the reaction CH2C(C)O* → CH2* + CCO* on Ru(0001) / rev-vdW-DF2 (remark: this method missed its lab check) / activation energy from the adsorbed reactant 0.54 eV
HCO(a) → CO(a) + H(a) on the Mo(111) facet / optB88-vdW//rev-vdW-DF2 (remark: the same calculation in rev-vdW-DF2 missed its lab check) / activation energy from the adsorbed reactant 0.15 eV
SiF3(a) → SiF2(a) + F(a) on the Ir(211) facet / r2SCAN+rVV10//rev-vdW-DF2 (remark: the same calculation in rev-vdW-DF2 missed its lab check) / activation energy from the adsorbed reactant 0.97 eV
reaction SiI2N(C(CH3)(NCH3))(CH3)* → SiIN(C(CH3)(NCH3))(CH3)* + I* on Sc/Si-terminated ScSi(010) (axes c < a < b) / RPBE//rev-vdW-DF2 (remark: the program warned about an electronic state; the saddle is mainly another motion than the bond's breaking) / activation energy from the adsorbed reactant 0.06 eV
reaction Ni(CH3CH(CH3)NC(CH3)NC(CH3)CH3)(iPr-amd)* → Ni(iPr-amd)* + CH3CH(CH3)NC(CH3)NC(CH3)CH3* on Al/Ni-terminated NiAl(110), iPr-amd: N,N'-diisopropylacetamidinate / RPBE//rev-vdW-DF2 / activation energy from the adsorbed reactant 0.64 eV
SiH2I* → SiH2* + I* on the Si-terminated tetragonal MoSi2(112) surface / r2SCAN+rVV10//rev-vdW-DF2 (remark: the same calculation in rev-vdW-DF2 missed its lab check) / activation energy from the adsorbed reactant 0.43 eV
cyclo[CCH(O)CHCHCHCH2]_ads → cyclo[CCH(O)CHCHCHCH]_ads + H_ads at the rhodium (211) surface / optB88-vdW//rev-vdW-DF2 (remark: the same calculation in rev-vdW-DF2 missed its lab check) / activation energy from the adsorbed reactant 0.83 eV
cleavage of adsorbed SiCl2I2 into adsorbed SiCl2I and one I adatom on the Si-terminated (021) face of TiSi2 in the C49 structure (lattice constants ordered a < c < b) / rev-vdW-DF2 (remark: this method missed its lab check) / activation energy from the adsorbed reactant 0.01 eV / transition-state energy relative to the gas-phase reactant -0.61 eV
the reaction CH2CCHC(CH2)O* → CH2CCHCCH2* + O* on Ni/Si-terminated NiSi(010) (axes b < a < c) / r2SCAN+rVV10//rev-vdW-DF2 (remark: the same calculation in rev-vdW-DF2 missed its lab check) / activation energy from the adsorbed reactant 1.16 eV